Crystal & Space group & Case & Functional & Result & measured \\
\hline
Na4HClBr2 & P2/m & - & PBEsol & mean electronic relative permittivity 2.915; long-wavelength refractive index (mean over directions) 1.707 & - \\
ordered Ta$_{0.5}$Nb$_{0.5}$CoSi$_2$ & P-4m2 & - & WC & density of states within about 0.2 eV of the Fermi level 0.779 states/eV per atom & - \\
intermetallic La$_2$Pt & Pnma & - & PET-MAD-S 1.6 (machine-learned potential) & volume 28.3 Å³/atom & - \\
niobium monoboride & Pnma & - & r2SCAN & lattice constant a 6.148 Å; lattice constant b 3.176 Å; lattice constant c 4.687 Å; density 7.529 g/cm³; mean distance to the nearest neighbour 2.147 Å & NbB (δ, orthorhombic, Cmcm): density = 7.57 g/cm³ (theoretical density from lattice) \\
C$_7$H$_{10}$Se$_5$ & P1 & - & rVV10 & lowest optical phonon at the zone centre (negative if imaginary) 28.90 cm⁻¹ & - \\
intermetallic FeCo$_3$Al$_2$ & P4/mmm & -0.5% uniaxial strain along [001] & MGGAC & magnetic moment 0.88 μB/atom & - \\
intermetallic Pd$_2$Co$_3$Ni$_2$ & R3m & -3% biaxial strain in the (11-20) plane & r2SCAN & magnetic moment 1.10 μB/atom & - \\
CH$_4$N$_2$Se & P-42$_1$m & +2% biaxial strain in the (001) plane & HSE06+BSE & binding energy of the lowest direct exciton 2.324 eV; energy of the lowest bright exciton 3.354 eV & - \\